DFT results

Task: estimate the rev-vdW-DF2 result for the reaction Ti(N(CH3)2)2N* → Ti(N(CH3)2)N* + N(CH3)2* on N/Ti-terminated TiN(100).
Answer: breaking Ti-N bond distance at the TS 3.85 Å, ν_imag of the transition state (magnitude, slab frozen) 144 cm⁻¹, net adsorbate charge at the transition state from Bader analysis -0.80 e and E_ZPE(TS) − E_ZPE(IS) -0.08 eV